CdMg3Se4 (Pmm2)
functional: SevenNet-0 (machine-learned potential)
cell volume per atom: 27.7 Å^3/atom

YAuGe (P6₃mc, no. 186)
functional: GGA-PBEsol
lowest q = 0 optical phonon frequency ν_opt (minus sign if imaginary): 71.40 cm^-1

ordered Mg₃Ga₀.₅Al₀.₅ (Amm2, no. 38)
functional: OFR2
cell volume per atom: 20.1 Å^3/atom

Ga2AlPAs2 (Imm2)
functional: LAK
calculated min. direct gap: 2.035 eV

CsHO (Cmc2₁, no. 36)
functional: SOGGA11-X
calculated min. direct gap: 7.243 eV

Ra2ZrSnO6 (Fm-3m), +2% biaxial strain in the (001) plane, other dimensions held
functional: GGA-PBEsol
calculated min. direct gap: 3.415 eV

ordered Mg₀.₂Cd₀.₂Hg₀.₆Se (R3m, no. 160)
functional: PET-OMat-S (machine-learned potential)
remark: without LO-TO splitting
highest Γ-point phonon frequency: 272 cm^-1

ZnBiS₂I (C2/m, no. 12)
functional: GGA-PBEsol
lowest q = 0 optical phonon frequency ν_opt (minus sign if imaginary): -66.48 cm^-1
average electronic part of the relative permittivity: 10.96
long-wavelength refractive index n∞ averaged over polarisation directions: 3.311

AlBiO₄ (Cmmm, no. 65)
functional: r²SCAN
polycrystalline shear modulus in the Voigt-Reuss-Hill approximation: 101.6 GPa
aggregate Young's modulus Y (VRH): 259.8 GPa
VRH Poisson's ratio: 0.278
polycrystalline longitudinal sound velocity: 6.674 km/s
isotropic aggregate VS: 3.701 km/s

MgCuGa (P-62m, no. 189)
functional: optB86b-vdW
cell volume per atom: 16.1 Å^3/atom

Zr₂AgAuZn₂ (P-6m2, no. 187)
functional: SOGGA
lowest q = 0 optical phonon frequency ν_opt (minus sign if imaginary): 84.67 cm^-1

ScInOSe2 (P4/nmm)
functional: HSE
cell volume per atom: 20.7 Å^3/atom

B2 IrAl, (110) in-plane biaxial strain of +1.5%
functional: r2SCAN-L
density of states N(E) averaged over approximately EF ± 0.2 eV: 0.322 states/eV per atom
strain energy Es: 7.145 meV/atom
⟨σ∥⟩ (tension positive): 5.719 GPa

Sc₂NbPt₆Ni₃ (C2/m, no. 12)
functional: SevenNet-l3i5 (machine-learned potential)
isotropic aggregate VS: 2.110 km/s
elastic Debye temperature θD: 286.1 K

Fr₂K₃Cl₅ (C2/m, no. 12)
functional: r²SCAN
lowest q = 0 optical phonon frequency ν_opt (minus sign if imaginary): 31.62 cm^-1

FeMn₃B₂ (Fmm2, no. 42)
functional: GGA-PBEsol
density of states N(E) averaged over approximately EF ± 0.2 eV: 1.022 states/eV per atom

Mg2AsP7 (P1)
functional: GGA-PBEsol
length of lattice vector a: 5.103 Å
lattice constant b: 5.163 Å
c-axis lattice parameter: 7.592 Å
ρ_calc: 2.858 g/cm^3
⟨dNN⟩: 2.279 Å

MgLuAu₂Zn₂ (P-3m1, no. 164)
functional: GGA-PBEsol
product of resistivity and electron mean free path in the ab plane: 10.30 10⁻¹⁶ Ω m²
(ρλ)_c: 11.78 10⁻¹⁶ Ω m²
VRH Poisson's ratio: 0.337
polycrystalline longitudinal sound velocity: 3.579 km/s
isotropic aggregate VS: 1.774 km/s
elastic Debye temperature θD: 226.5 K

Na₃Sr₃P₂Sb (P-62m, no. 189)
functional: vdW-DF2
C33: 76.81 GPa
C44: 26.76 GPa
VRH Poisson's ratio: 0.200
polycrystalline longitudinal sound velocity: 4.577 km/s
isotropic aggregate VS: 2.803 km/s
elastic Debye temperature θD: 300.2 K

Ca2PdNiZn (Imm2)
functional: PET-OMat-S (machine-learned potential)
formation energy per atom: -0.47 eV per atom

Ca2Cu2SbAs (P-6m2)
functional: r²SCAN
cell volume per atom: 21.6 Å^3/atom

KNaCa2Cl2Br4 (Amm2)
functional: r²SCAN
cell volume per atom: 29.3 Å^3/atom

Mg₂PtPd (Cmmm, no. 65)
functional: TM
cell volume per atom: 15.3 Å^3/atom

Hg₂Zn₄S₃Se₃ (P3m1, no. 156)
functional: GW (G0W0@r2SCAN)
calculated band-gap energy: 1.46 eV